We ran RPBE on boundary diffusion of B in hcp Ru along the (11-22)[1-100] symmetric tilt boundary (remark: the same calculation in r2SCAN missed its lab check) and found that its energy of the segregated solute minus that at its most stable site in bulk Ru is -1.41 eV.